At the ωB97X-D3(BJ) level, a reaction intermediate of ZrF4 + AlCl3 → ZrClF3 + AlCl2F (ligand exchange, gas phase) (singlet spin state, old bonds retained alongside the new) shows a molar entropy at 298 K and 1 bar referenced to the isolated reactants of -151.7 J/(mol K) and a Σq_Hirshfeld (atoms of reactant 1) of -0.01 e.
At the r²SCAN level, an O atom (bonded to 1 Ga and 2 Zn; to 2 Ga and 2 Zn without the defect; 3.09 Å from the defect) at interstitial H (charge -1; as H on metal; nearest metals Zn at 1.6 Å, Zn at 1.8 Å, Ga at 2.8 Å, Ga at 2.9 Å and Ga at 3.1 Å) in amorphous Ga-Zn oxide (Ga:Zn = 1:2) (remark: not checked against measurements; a learned potential made the glass; usually not the lowest form at this charge; without the cell's charged background, about 0.2 eV higher per unit of positive charge; with the core hole its sign may differ) shows an initial-state oxygen 1s core-electron binding energy minus its mean value in the film without defects of -0.27 eV and an initial-state O 1s core-level binding energy shift relative to the same atom in the defect-free structure of -0.28 eV.
According to HSE06 (partly with r²SCAN force constants) + T-matrix and Boltzmann transport, iridium replacing silicon in 3C-SiC (F$\bar{4}$3m) (charge +1, no free-carrier scattering, 1e20 defects/cm³) (remark: the same calculation in r2SCAN missed its lab check on dopants that give free carriers; the defect's scattering is probably a little low; from a small supercell, whose images affect the defect strongly) has an average phonon-defect scattering rate at 2 THz due to force-constant changes only of 0.029 ns⁻¹, an average phonon-defect scattering rate at 3 THz due to force-constant changes only of 0.17 ns⁻¹, an average phonon-defect scattering rate at 4 THz due to force-constant changes only of 0.62 ns⁻¹, an average phonon-defect scattering rate at 6 THz due to force-constant changes only of 6.0 ns⁻¹, an average phonon-defect scattering rate at 8 THz due to force-constant changes only of 97 ns⁻¹ and an average phonon-defect scattering rate at 12 THz due to force-constant changes only of 46 ns⁻¹.
According to HSE06-D3(BJ)//r²SCAN+rVV10, the reaction O-H* + MoOCl4 → O-MoOCl3* + HCl at a full inhibitor layer of (dimethylamino)trimethylsilane (bound by SiMe3(NMe2) + H* → SiC3H9* + C2H7N; 2.7 per nm²), less one molecule per cell, on amorphous Al$_{2}$O$_{3}$ surface with an OH density of 7.2 nm⁻² (1.11 nm² cell) (remark: not checked against measurements; one patch of a glass that a learned potential made; the slab has a lower form) has a transition-state energy referenced to the reactants at infinite separation of -0.85 eV, a transition-state energy relative to the adsorbed state of 0.16 eV, a shift of the transition-state energy by the inhibitor, inhibited less uninhibited surface, each at its best site of 0.52 eV, an E(adsorbed products) − E(separated reactants) of -1.70 eV and an overall reaction energy, separated reactants to separated products of -1.45 eV.